- LaInO₃ (lanthanum indate) (space group Pnma, no. 62), in the LaMnO₃ lattice: r2SCAN meta-GGA mean nearest-neighbour distance 2.095 angstrom, average of the 6 shortest interatomic distances from the In site 2.054 angstrom
- Hf₆VSb₂ (space group P-62m, no. 189), applied [1-100]–[0001] shear of +3.6%: r2SCAN meta-GGA mean nearest-neighbour distance 2.802 angstrom, shortest V–neighbor distance in the first coordination shell 2.598 angstrom, maximum distance from V to its first-shell neighbors 2.655 angstrom
- VCu₆In (space group P4/mmm, no. 123), in the VPd₆In lattice: r2SCAN meta-GGA mean nearest-neighbour distance 2.723 angstrom, average of the 12 shortest interatomic distances from the Cu site 2.783 angstrom
- MnB (space group Cmcm), +3% biaxial strain in the (001) plane, other dimensions held: GGA-PBEsol mean nearest-neighbour distance 1.994 angstrom, shortest B–neighbor distance in the first coordination shell 1.813 angstrom, maximum distance from B to its first-shell neighbors 1.813 angstrom
- In₂CoAu₃Sn₃ (space group P3m1, no. 156), in the In₂AgAu₃Sn₃ lattice: r2SCAN meta-GGA mean nearest-neighbour distance 2.784 angstrom, average of the 10 shortest interatomic distances from the Co site 3.030 angstrom
- YHfGe (space group P4/nmm, no. 129), in the YTiGe lattice: r2SCAN meta-GGA mean nearest-neighbour distance 2.885 angstrom, average of the 8 shortest interatomic distances from the Hf site 2.862 angstrom
- Ca₇Bi₃O₂ (space group I4/mmm, no. 139), in the Sr₇Bi₃O₂ lattice: GGA-PBEsol mean nearest-neighbour distance 2.854 angstrom, average distance from the Ca site to its first coordination shell 3.309 angstrom
- TaMoRuCo₄Rh (space group Amm2, no. 38), +3% strain along the [100] axis, no transverse cell relaxation: r2SCAN meta-GGA mean nearest-neighbour distance 2.534 angstrom, shortest Mo–neighbor distance in the first coordination shell 2.547 angstrom, maximum distance from Mo to its first-shell neighbors 2.683 angstrom
- NaSrHfNbO6 (space group F-43m), +3% biaxial strain in the (001) plane, other dimensions held: r2SCAN meta-GGA mean nearest-neighbour distance 2.191 angstrom, shortest Sr–neighbor distance in the first coordination shell 2.894 angstrom, maximum distance from Sr to its first-shell neighbors 2.936 angstrom
- EuAgTeF (space group P4/nmm, no. 129), in the EuAgSeF lattice: GGA-PBEsol mean nearest-neighbour distance 2.616 angstrom, average of the 4 shortest interatomic distances from the Te site 2.791 angstrom
- VNbFe4 (space group F-43m), on the lattice of VReFe4: r2SCAN meta-GGA mean nearest-neighbour distance 2.494 angstrom, average of the 16 shortest interatomic distances from the Nb site 2.804 angstrom
- NbAu5 (space group Cmmm), +2% biaxial strain in the (001) plane, other dimensions held: r2SCAN meta-GGA mean nearest-neighbour distance 2.827 angstrom, shortest Nb–neighbor distance in the first coordination shell 2.827 angstrom, maximum distance from Nb to its first-shell neighbors 3.011 angstrom
- ZrTa₂Fe₃ (space group P4/mmm, no. 123), +2.4% biaxial strain parallel to (001), zero out-of-plane strain: GGA-PBEsol mean nearest-neighbour distance 2.656 angstrom, shortest Fe–neighbor distance in the first coordination shell 2.614 angstrom, maximum distance from Fe to its first-shell neighbors 3.115 angstrom
- Co₂Ni₃ (space group I4/mmm, no. 139), in the Rh₂Ni₃ lattice: GGA-PBEsol mean nearest-neighbour distance 2.501 angstrom, average of the 12 shortest interatomic distances from the Co site 2.544 angstrom
- Pb₂MgSe₃ (space group Immm, no. 71), +3% biaxial strain parallel to (001), zero out-of-plane strain: HSE06 hybrid DFT mean nearest-neighbour distance 2.911 angstrom, shortest Se–neighbor distance in the first coordination shell 2.816 angstrom, maximum distance from Se to its first-shell neighbors 3.210 angstrom
- Cd2Pb3O8 (space group C2/m), on the lattice of Cd2Sn3O8: r2SCAN meta-GGA mean nearest-neighbour distance 2.134 angstrom, average of the 6 shortest interatomic distances from the Pb site 2.150 angstrom
- Heusler GdAg₂In, applied [110]–[001] shear of +2.25%: GGA-PBEsol mean nearest-neighbour distance 2.957 angstrom, shortest Gd–neighbor distance in the first coordination shell 2.983 angstrom, maximum distance from Gd to its first-shell neighbors 3.010 angstrom
- TiV3O8 (space group Pm), +1.2% shear strain between [100] and [010]: r2SCAN meta-GGA mean nearest-neighbour distance 1.774 angstrom, shortest V–neighbor distance in the first coordination shell 1.681 angstrom, maximum distance from V to its first-shell neighbors 1.939 angstrom
- Y₃PdNiCuGa₃ (space group P-6, no. 174), in the Y₃PdNiCuAl₃ lattice: r2SCAN meta-GGA mean nearest-neighbour distance 2.710 angstrom, average of the 12 shortest interatomic distances from the Ga site 2.961 angstrom
- Ga₂Te₅ (digallium pentatelluride) (space group I4/m, no. 87), applied [001]–[100] shear of +1.12%: HSE06 hybrid DFT mean nearest-neighbour distance 2.699 angstrom, shortest Ga–neighbor distance in the first coordination shell 2.647 angstrom, maximum distance from Ga to its first-shell neighbors 2.649 angstrom
- Mn3Cu3Se8 (space group R-3m), spins up-up-down: GGA-PBEsol mean nearest-neighbour distance 2.374 angstrom
- TaPtSi (space group Pnma, no. 62), +1.5% biaxial strain parallel to (001), zero out-of-plane strain: r2SCAN meta-GGA mean nearest-neighbour distance 2.483 angstrom, shortest Pt–neighbor distance in the first coordination shell 2.393 angstrom, maximum distance from Pt to its first-shell neighbors 2.530 angstrom
- hcp Ni (space group P63/mmc), +3% uniaxial strain along [0001], other dimensions held: GGA-PBEsol mean nearest-neighbour distance 2.446 angstrom, shortest Ni–neighbor distance in the first coordination shell 2.446 angstrom, maximum distance from Ni to its first-shell neighbors 2.504 angstrom
- TaO2 (space group I41/a), +4.5% shear strain between [110] and [001]: HSE06 hybrid DFT mean nearest-neighbour distance 1.974 angstrom, shortest Ta–neighbor distance in the first coordination shell 1.946 angstrom, maximum distance from Ta to its first-shell neighbors 2.164 angstrom